Calculated properties

HfZrO4 [Pc], Al on Zr's site next to Y on Hf's site, an ordered alloy; r²SCAN; (0/2-) thermodynamic transition level above the valence band edge: 0.62 eV
YZn<sub>3</sub>N<sub>3</sub> [#194], Cr<sub>Zn</sub> defect; HSE06; (2+/+) thermodynamic transition level above the valence band edge: 0.64 eV; (2+/+) thermodynamic transition level below the conduction band edge: 1.21 eV; (+/0) thermodynamic transition level above the valence band edge: 1.08 eV; (+/0) thermodynamic transition level below the conduction band edge: 0.76 eV
Bi6HfO8(PO4)2 [C2], interstitial Bi; HSE06; (3+/2+) thermodynamic transition level above the valence band edge: 2.61 eV; (3+/2+) thermodynamic transition level below the conduction band edge: 1.51 eV; (2+/+) thermodynamic transition level above the valence band edge: 2.81 eV; (2+/+) thermodynamic transition level below the conduction band edge: 1.31 eV; (+/-) thermodynamic transition level above the valence band edge: 3.09 eV; (+/-) thermodynamic transition level below the conduction band edge: 1.03 eV
β-PbO [Pbcm], interstitial Pb; r²SCAN+rVV10 with HSE06 band edges (remark: further charges may be stable); (+/0) thermodynamic transition level above the valence band edge: 2.13 eV; (+/0) thermodynamic transition level below the conduction band edge: 0.82 eV
paralstonite BaCa(CO<sub>3</sub>)<sub>2</sub>, F<sub>O</sub> defect, 6g site at (0.18, 0.65, 0.18); HSE06; (+/-) thermodynamic transition level above the valence band edge: 3.19 eV; (+/-) thermodynamic transition level below the conduction band edge: 2.91 eV
Sr<sub>3</sub>B<sub>2</sub>S<sub>6</sub> [#15], N<sub>S</sub> defect, on the 8f position with (x, y, z) = (0.07, 0.2, 0.93); r²SCAN with HSE06 band edges; (+/0) thermodynamic transition level above the valence band edge: 0.90 eV; (+/0) thermodynamic transition level below the conduction band edge: 2.41 eV; (0/-) thermodynamic transition level above the valence band edge: 1.29 eV; (0/-) thermodynamic transition level below the conduction band edge: 2.01 eV
Li<sub>4</sub>TaNb<sub>3</sub>O<sub>12</sub> [#146], Nb<sub>Ta</sub> defect; HSE06 (remark: further charges may be stable); (4+/3+) thermodynamic transition level above the valence band edge: 0.89 eV; (4+/3+) thermodynamic transition level below the conduction band edge: 4.22 eV; (3+/2+) thermodynamic transition level above the valence band edge: 1.00 eV; (3+/2+) thermodynamic transition level below the conduction band edge: 4.11 eV; (2+/0) thermodynamic transition level above the valence band edge: 1.03 eV; (2+/0) thermodynamic transition level below the conduction band edge: 4.09 eV
LaSbS<sub>2</sub>Br<sub>2</sub> [#14], V<sub>Br</sub> defect, reduced coordinates (0.42, 0.12, 0.37), position 4e; DD-RSH-CAM (remark: further charges may be stable); (+/0) thermodynamic transition level above the valence band edge: 2.71 eV; (+/0) thermodynamic transition level below the conduction band edge: 0.78 eV; (0/-) thermodynamic transition level above the valence band edge: 2.79 eV; (0/-) thermodynamic transition level below the conduction band edge: 0.70 eV